We ran PBE0-D3(BJ)//ωB97X-D3(BJ) on the homogeneous gas-phase silylation step ReF6 + SiH4 → Re(SiH3)F5 + HF (remark: not checked against measurements; strong spin-orbit coupling is left out) and found that its ΔHr(T = 298 K) is 48.4 kJ mol⁻¹.

When the gas-phase reaction TaF4(OtBu) → TaF4(OH) + Me2C=CH2 is calculated with ωB97M(2)//PBE0-D3(BJ) (remark: not checked against measurements), the 298 K reaction enthalpy is 92.7 kJ mol⁻¹.

We ran r2SCAN+rVV10//PBE0-D3(BJ) on the gas-phase reaction AlCpI2 → AlCp + I2 (remark: not checked against measurements) and found that its ΔHr(T = 298 K) is 317.6 kJ mol⁻¹.

When the bimolecular gas-phase exchange AlF3 + SiCl4 → AlClF2 + SiCl3F is calculated with PW6B95-D3(BJ)//ωB97X-D3(BJ) (remark: not checked against measurements), the ΔHr(T = 298 K) is -27.9 kJ mol⁻¹.

When the gas-phase reaction NbI5 → NbI4 + I is calculated with RPBE//PBE0-D3(BJ) (remark: not checked against measurements), the ΔHr(T = 298 K) is 120.4 kJ mol⁻¹.

When the gas-phase reaction Rh(cod)Cp → Rh(cod) + Cp (cod: 1,5-cyclooctadiene) is calculated with rev-vdW-DF2//PBE0-D3(BJ) (remark: not checked against measurements), the ΔHr(T = 298 K) is 384.4 kJ mol⁻¹.

When the gas-phase reaction BMe3 + H2O → BMe2(OH) + CH4 is calculated with CCSD(T)//PBE0-D3(BJ), the 298 K reaction enthalpy is -136.2 kJ mol⁻¹.

When the gas-phase reaction Al(CH3CH(CH2)CH3)2I → Al(CH3CH(CH2)CH3)2 + I is calculated with rev-vdW-DF2//PBE0-D3(BJ) (remark: not checked against measurements), the ΔHr(T = 298 K) is 348.8 kJ mol⁻¹.

When the gas-phase reaction MoCp2 + HOSiH2OSiH2OH → MoH(OSiH2OSiH2OH)Cp2 (second reactant: a molecular model of a pair of neighbouring silanols; surface modeled: silica) is calculated with r2SCAN-D4//ωB97X-D3(BJ) (remark: not checked against measurements), the ΔHr(T = 298 K) is -145.6 kJ mol⁻¹.

When the gas-phase reaction SiCl(CH3)3 + Si(NH2)4 → Si(CH3)3(NHSi(NH2)3) + HCl (second reactant: a molecular model of an amino group; surface modeled: silicon nitride) is calculated with ωB97M-V//ωB97X-D3(BJ) (remark: not checked against measurements), the ΔHr(T = 298 K) is 41.3 kJ mol⁻¹, the reaction free energy ΔG at 100 °C and 1 bar is 46.2 kJ mol⁻¹, the reaction free energy ΔG at 200 °C and 1 bar is 48.3 kJ mol⁻¹, the reaction free energy ΔG at 300 °C and 1 bar is 50.4 kJ mol⁻¹ and the reaction free energy ΔG at 400 °C and 1 bar is 52.6 kJ mol⁻¹.

We ran CCSD(T)//ωB97X-D3(BJ) on the gas-phase protolysis Si(CH3)3(N(CH3)2) + HCl → SiCl(CH3)3 + HN(CH3)2 and found that its ΔHr(T = 298 K) is -51.6 kJ mol⁻¹.

When the gas-phase reaction Al(CH3CH(CH2)CH3)2(N(CH3)2) → Al(CH3CH(CH2)CH3)(CH3CHCH2)(N(CH3)2) + CH3 is calculated with ωB97M-V//PBE0-D3(BJ) (remark: not checked against measurements), the ΔHr(T = 298 K) is 336.6 kJ mol⁻¹.

We ran PBE0-D3(BJ) on the gas-phase reaction AlF3 → AlF2 + F (remark: not checked against measurements) and found that its ΔHr(T = 298 K) is 616.8 kJ mol⁻¹ and its molar reaction entropy at 298 K, 1 bar is 147 J/(mol K).

We ran PW6B95-D3(BJ)//ωB97X-D3(BJ) on the formation of SiH2ISiH2I from SiH2I2 and SiH2 via gas-phase insertion and found that its ΔHr(T = 298 K) is -240.9 kJ mol⁻¹.

When the gas-phase reaction Hf(N(CH3)2)4 + Si(OH)(NH2)3 → Hf(OSi(NH2)3)(N(CH3)2)3 + HN(CH3)2 (second reactant: a molecular model of a silanol on nitride; surface modeled: silicon nitride) is calculated with PW6B95-D3(BJ)//ωB97X-D3(BJ) (remark: not checked against measurements; the new group bends back onto the metal, which a surface may not allow), the ΔHr(T = 298 K) is -97.8 kJ mol⁻¹.

When the gas-phase reaction Y(NEt2)3 → YH(NEt2)2 + EtN=CHMe is calculated with ωB97M(2)//PBE0-D3(BJ) (remark: not checked against measurements), the 298 K reaction enthalpy is 183.8 kJ mol⁻¹.

When the formation of Mo(SiH2Cl)Cl3 from MoCl4 and SiH2 via gas-phase insertion is calculated with PW6B95-D3(BJ)//ωB97X-D3(BJ) (remark: the same calculation in ωB97M-V missed its lab check on transition metals' reaction enthalpies), the ΔHr(T = 298 K) is -242.3 kJ mol⁻¹.

We ran CCSD(T)//ωB97X-D3(BJ) on the gas-phase reaction HfCl4 + cyclo[OSiH2OSiH2] → Hf(OSiH2OSiH2Cl)Cl3 (second reactant: a molecular model of a siloxane ring of two Si; surface modeled: silica) (remark: not checked against measurements; the new group bends back onto the metal, which a surface may not allow) and found that its ΔHr(T = 298 K) is -136.1 kJ mol⁻¹.

We ran PBE0-D3(BJ)//ωB97X-D3(BJ) on the gas-phase addition pathway from WO2Cl2 + NH3 to W(NH2O)(OH)Cl2 (remark: not checked against measurements; strong spin-orbit coupling is left out) and found that its ΔHr(T = 298 K) is 260.4 kJ mol⁻¹.

When the gas-phase abstraction WF5 + H → WF4 + HF is calculated with ωB97M-V//ωB97X-D3(BJ) (remark: this method missed its lab check on transition metals' reaction enthalpies; strong spin-orbit coupling is left out), the ΔHr(T = 298 K) is -117.5 kJ mol⁻¹, the reaction free energy ΔG at 100 °C and 1 bar is -124.0 kJ mol⁻¹, the reaction free energy ΔG at 200 °C and 1 bar is -125.7 kJ mol⁻¹, the reaction free energy ΔG at 300 °C and 1 bar is -127.2 kJ mol⁻¹ and the reaction free energy ΔG at 400 °C and 1 bar is -128.5 kJ mol⁻¹.

When the gas-phase reaction Ru2Cl4(CO)6 → Ru2Cl4(CO)5 + CO is calculated with RPBE//PBE0-D3(BJ) (remark: the same calculation in ωB97M-V missed its lab check), the ΔHr(T = 298 K) is 42.2 kJ mol⁻¹.

We ran optB88-vdW//PBE0-D3(BJ) on the gas-phase reaction Al(C2H5)2(CH3) → Al(C2H5)2 + CH3 (remark: not checked against measurements) and found that its ΔHr(T = 298 K) is 324.9 kJ mol⁻¹.

We ran CCSD(T)//PBE0-D3(BJ) on the gas-phase reaction AlMe2(OiPr) + HF → AlMeF(OiPr) + CH4 and found that its 298 K reaction enthalpy is -191.7 kJ mol⁻¹.

We ran PBE0-D3(BJ) on the gas-phase reaction Al(CH2CHCH2)Cl2 → Al(CH2CHCH2)Cl + Cl (remark: not checked against measurements) and found that its ΔHr(T = 298 K) is 463.9 kJ mol⁻¹ and its molar reaction entropy at 298 K, 1 bar is 121 J/(mol K).